Simulation summary

When MgCdSnS$_3$ [P3m1] is calculated with LDA+SOC (remark: doubtful: it includes the strain energy of another functional's geometry), the E$_f$ is -0.86 eV atom⁻¹.
When Mn$_2$GeS$_4$ [I$\bar{4}$2m] is calculated with DFT (r2SCAN) (remark: doubtful: it relaxed to a cell whose proportions differ from the given one's by over 8%), the E$_f$ is -0.84 eV atom⁻¹.
We ran DFT (LDA) on MgHgIn2F10 [P-1] (remark: doubtful: it includes the strain energy of another functional's geometry) and found that its E$_f$ is -2.54 eV atom⁻¹.
We ran RPA@PBEsol on FePtRhGe [F$\bar{4}$3m] (remark: doubtful: it includes the strain energy of another functional's geometry) and found that its E$_f$ is -0.24 eV atom⁻¹.
When BeZnSi$_2$P$_4$ [I$\bar{4}$] is calculated with BLYP, the E$_f$ is -0.39 eV atom⁻¹.
When bismuth indate (BiInO$_3$) [R3c] is calculated with hybrid DFT (HSE06), the E$_f$ is -1.38 eV atom⁻¹.
We ran DFT (r2SCAN) on B$_7$P$_4$Sb$_3$ [R3m] and found that its E$_f$ is 0.02 eV atom⁻¹.
When MgBe$_3$H$_4$F$_4$ [C2] is calculated with DFT-PBEsol, the E$_f$ is -1.62 eV atom⁻¹.
We ran WC on YZr$_3$N$_4$ [Pm$\bar{3}$m] and found that its E$_f$ is -1.91 eV atom⁻¹.
When MoSi$_3$C$_4$ [P3m1] is calculated with MACE-MPA-0 (machine-learned potential), the E$_f$ is -0.07 eV atom⁻¹.
We ran r2SCAN+rVV10 on Cu2SnS2Se [Cmc21] and found that its E$_f$ is -0.42 eV atom⁻¹.
We ran DFT-PBEsol on LaPtZn [P63/mmc] and found that its E$_f$ is -0.83 eV atom⁻¹.
When ordered Ga$_{0.5}$Al$_{1.5}$PBi [R3m] is calculated with hybrid DFT (HSE06), the E$_f$ is -0.21 eV atom⁻¹.
We ran hybrid DFT (HSE06) on Ag$_2$Al [C2/m] and found that its E$_f$ is -0.06 eV atom⁻¹.
When Ti$_2$MoS$_5$Se [P3m1] is calculated with r2SCAN+rVV10, the E$_f$ is -1.26 eV atom⁻¹.
We ran DFT (r2SCAN) on LaMgAg [I4/mmm] and found that its E$_f$ is -0.20 eV atom⁻¹.
When LiNbIrIn [F-43m] is calculated with DFT (r2SCAN), the E$_f$ is -0.54 eV atom⁻¹.
When GeSi$_2$ [P3m1] is calculated with SCAN+rVV10 (remark: doubtful: it includes the strain energy of another functional's geometry), the E$_f$ is 0.02 eV atom⁻¹.
We ran MACE-MPA-0 (machine-learned potential) on RbNa$_2$CuS$_2$ [I4/mmm] and found that its E$_f$ is -0.91 eV atom⁻¹.
We ran DFT (r2SCAN) on lithium selenogallate (LiGaSe$_2$) [P$\bar{4}$m2] and found that its E$_f$ is -1.04 eV atom⁻¹.
When ordered HgSi$_{0.25}$Ge$_{0.75}$ [R3m] is calculated with DFT (r2SCAN), the E$_f$ is 0.31 eV atom⁻¹.
We ran optB88-vdW on GeSc$_2$Te$_4$ [R3m] and found that its E$_f$ is -0.90 eV atom⁻¹.
We ran DFT (LDA) on RbCrSe$_2$ [R3m] (remark: doubtful: it includes the strain energy of another functional's geometry) and found that its E$_f$ is -0.57 eV atom⁻¹.
When Ti$_2$ZnAl [I4/mmm] is calculated with mBEEF, the E$_f$ is -0.34 eV atom⁻¹.
We ran DFT (r2SCAN) on SnGe$_2$ [P$\bar{3}$m1] and found that its E$_f$ is 0.05 eV atom⁻¹.
We ran r2SCAN+rVV10+SOC on Ta$_2$TiSi$_2$C$_5$ [P3m1] (remark: doubtful: it includes the strain energy of another functional's geometry) and found that its E$_f$ is -0.15 eV atom⁻¹.
We ran DFT-PBEsol on kesterite CZGSe and found that its E$_f$ is -0.34 eV atom⁻¹.
We ran GAM on Ga$_2$SiSe [I$\bar{4}$2d] (remark: doubtful: it includes the strain energy of another functional's geometry) and found that its E$_f$ is -0.19 eV atom⁻¹.
When CuH$_4$WNS$_4$ [I$\bar{4}$] is calculated with SCAN+rVV10, the E$_f$ is -0.52 eV atom⁻¹.
We ran DFT (r2SCAN) on BaSr$_2$Ga [P4/mmm] and found that its E$_f$ is -0.20 eV atom⁻¹.
When MnNbPt2 [P4/mmm] is calculated with DFT (LDA), the E$_f$ is -0.49 eV atom⁻¹.
We ran SOGGA on ordered AlAs$_{0.2}$Sb$_{0.8}$ [Cm] and found that its E$_f$ is -0.08 eV atom⁻¹.